First-principles data

monoclinic C18H12N2Se2 (C2) | r²SCAN+D3(BJ) | volume: 10.9 Å^3/atom
monoclinic SnSi3O8 (C2), +4.5% equibiaxial strain in (001) | r²SCAN | volume: 16.6 Å^3/atom